According to LDA, Ge substituting for Al in hcp Al (P63/mmc) (1.39% Ge) (remark: doubtful) has a near-Fermi-level density of states (DOS, window half-width ≈ 0.4 eV) of 0.468 states/eV per atom.

At the PBEsol level, a neutral Au vacancy (site 2 of 7) in PdAu14In (Amm2) (32-atom cell) shows a near-Fermi-level density of states (DOS, window half-width ≈ 0.4 eV) of 0.287 states/eV per atom.

At the HSE06 level, neutral interstitial Zn (Znᵢ) in La₂Zn₄Ga₃Sn (P-4m2) (supercell of 30 atoms) shows a near-Fermi-level density of states (DOS, window half-width ≈ 0.4 eV) of 0.199 states/eV per atom.

At the r2SCAN level, a neutral Al monovacancy (V_Al) (14-fold site) in ZrFe₄Al₈ (I4/mmm) (supercell of 26 atoms) shows a near-Fermi-level density of states (DOS, window half-width ≈ 0.4 eV) of 0.495 states/eV per atom, a spin polarization around the Fermi energy of -34.23 %, a total spin magnetic moment of the cell of 13.6 Bohr magnetons and a largest local magnetic moment (spin contribution) of 2.119 Bohr magnetons.

According to r2SCAN, Au substituting for Ir (Au_Ir) in CrIr₃ (Pm-3m) (1 out of 24) has a near-Fermi-level density of states (DOS, window half-width ≈ 0.4 eV) of 0.710 states/eV per atom, a spin polarization around the Fermi energy of 34.12 % and a largest local magnetic moment (spin contribution) of 2.562 Bohr magnetons.

According to mBEEF, Pb substituting for Al (Pb_Al) in ScAu₂Al (Fm-3m) (1 out of 8) has a near-Fermi-level density of states (DOS, window half-width ≈ 0.4 eV) of 0.367 states/eV per atom.

At the vdW-DF3-opt2 level, a neutral Au monovacancy (V_Au) (next to 9 Au and 1 Cu) in SrAu₁₁Cu (P-1) (supercell of 26 atoms) (remark: doubtful) shows a near-Fermi-level density of states (DOS, window half-width ≈ 0.4 eV) of 0.271 states/eV per atom.

At the PBEsol level, a neutral Al vacancy in ScRhGaAl4 (P4/mmm) (28-atom cell) shows a near-Fermi-level density of states (DOS, window half-width ≈ 0.4 eV) of 0.360 states/eV per atom.